Formula & Symmetry & Method & Result \\
\hline
ZnZr$_3$Hf$_3$Sb$_2$ & P$\bar{6}$2m, no. 189 & DFT (r2SCAN) & shortest Hf–Zn distance 2.66 Å; shortest Hf–Sb distance 2.96 Å; shortest Zr–Sb distance 3.01 Å \\
SnCrInF$_6$ & P3m1, no. 156 & r2SCAN+U+rVV10 & shortest Cr–F distance 1.88 Å; shortest Sn–F distance 2.18 Å; shortest In–F distance 2.45 Å \\